Computed values

At the vdW-DF2 level, Sc5Ag4Tl [P4/mmm] shows a calculated energy band gap of 0.00 eV.
At the HSE06 level, a (11-20)-oriented In₄NP₃ surface [P3m1] (film thickness 6.0 Å) shows a calculated energy band gap of 1.64 eV.
At the MS1 level, orthorhombic perovskite ZrCaO₃ shows a calculated energy band gap of 4.55 eV.
At the HSE06 level, TaZrC [C2/m] shows a calculated energy band gap of 0.00 eV.
According to HSEsol, the (001) surface of Y5GeTe4 [I4/m] (12.0 Å film) has a calculated energy band gap of 0.00 eV.
According to HISS+SOC, a two-dimensional (2D) nanosheet of Sb₂AsS₂ [C2/m] (number of layers: 1) has a calculated energy band gap of 1.71 eV.
At the HSE06 level, a (110)-oriented InNa₄Br₅ surface [I4/m] (film thickness 13.5 Å) shows a calculated energy band gap of 3.41 eV.
At the PBEsol level, the (100) surface of CoNi2Al4 [C2/m] (4.4 Å film) shows a calculated energy band gap of 0.00 eV.
According to r²SCAN, Li2NiO2 [P-3m1] (remark: doubtful: two programs disagree under PBEsol) has a calculated energy band gap of 2.66 eV.
According to HSE12s, MoSnPtS₆ [P312] has a calculated energy band gap of 0.28 eV.
According to HSE06, a (110)-oriented Al₅Ni₂Co₂Rh surface [P4/mmm] (film thickness 6.1 Å) has a calculated energy band gap of 0.00 eV.
According to HISS, the (100) surface of Cs2AuMnBr6 [I4/mmm] (15.4 Å film) has a calculated energy band gap of 1.57 eV.